First-principles data

rhombohedral Al₂NP (R3m, No. 160) was studied in HSE06+D3(BJ), where its calculated E_gap equals 0.27 eV. Within HSE06+D3(BJ), monoclinic ScAs₃Se₄Te₂ (Cm, No. 8) is found to have a calculated E_gap of 0.94 eV. Within GW (G0W0@HSE06), orthorhombic SrScAgS₃ (Cmcm, No. 63) is found to have a calculated E_gap of 2.85 eV. monoclinic Ca₃Mg₃N₄ (C2, No. 5) was studied in HSE06, where its calculated E_gap equals 1.69 eV.